Calculated properties

## La₃Ag₃Zn₈ (space group C2/m), neutral missing La atom (v_La) (site 2 of 2), supercell size: 28 atoms, reference: pure elements
optPBE-vdW results
remark: doubtful: it includes the strain energy of another functional's geometry
formation energy: 2.69 eV